According to DFT-r2SCAN, TbNi4B (P6/mmm) has an imaginary part of the interband dielectric function at 0.5 eV of 77, an imaginary part of the interband dielectric function at 0.75 eV of 61, an imaginary part of the interband dielectric function at 1 eV of 45, an imaginary part of the interband dielectric function at 1.25 eV of 31, an imaginary part of the interband dielectric function at 1.5 eV of 30 and an imaginary part of the interband dielectric function at 2 eV of 26.